Calculated properties

- germanium (Ge), B-In pair (B_Ge–In_Ge): HSE06 (remark: shallow levels aren't counted) charge state stable across the entire band gap -2 e
- monoclinic gallium(III) oxide, Al-Si pair (Al_Ga–Si_Ga): HSE06 (remark: shallow levels aren't counted) charge state stable across the entire band gap 1 e
- silicon (Si), Li at an interstitial site: HSE06 (remark: shallow levels aren't counted) charge state stable across the entire band gap 1 e
- 3C-silicon carbide (space group F-43m), Al-P pair (Al_Si–P_Si): HSE06 (remark: shallow levels aren't counted) charge state stable across the entire band gap 0 e
- c-boron arsenide, C at the As position: HSE06 (remark: shallow levels aren't counted) charge state stable across the entire band gap -1 e
- gallium arsenide (GaAs), B-In pair (B_Ga–In_Ga): HSE06 (remark: shallow levels aren't counted) charge state stable across the entire band gap 0 e
- zinc oxide (ZnO), Ga at the Zn position: HSE06 (remark: shallow levels aren't counted) charge state stable across the entire band gap 1 e
- IGZO (InGaZnO₄) (space group P2/m), Ga-Ga pair (Ga_Zn–Ga_Zn), an ordered alloy: HSE06 (remark: shallow levels aren't counted) charge state stable across the entire band gap 2 e
- tetragonal rutile tin dioxide, F-F pair (F_O–F_O): HSE06 (remark: shallow levels aren't counted) charge state stable across the entire band gap 2 e
- bixbyite In2O3 (space group Ia-3), Ge on In's site next to Si on In's site: HSE06 (remark: shallow levels aren't counted) charge state stable across the entire band gap 2 e
- zincblende zinc sulphide, Al-Na pair (Al_Zn–Na_Zn): HSE06 (remark: shallow levels aren't counted) charge state stable across the entire band gap 0 e
- tungstenite (tungsten disulfide) (space group P6₃/mmc), Se at the S position: HSE06 (remark: shallow levels aren't counted) charge state stable across the entire band gap 0 e
- zincblende Si₀.₅Ge₀.₅, B-O pair (B_Ge–Oᵢ), an ordered alloy: HSE06 (remark: shallow levels aren't counted) charge state stable across the entire band gap -1 e
- wurtzite GaN (space group P63mc), Hf on Ga's site: HSE06 (remark: shallow levels aren't counted) charge state stable across the entire band gap 1 e
- aluminum arsenide (AlAs), C-Te pair (C_As–Te_As): HSE06 (remark: shallow levels aren't counted) charge state stable across the entire band gap 0 e
- rutile germania (space group P4₂/mnm), Al-F pair (Al_Ge–F_O): HSE06 (remark: shallow levels aren't counted) charge state stable across the entire band gap 0 e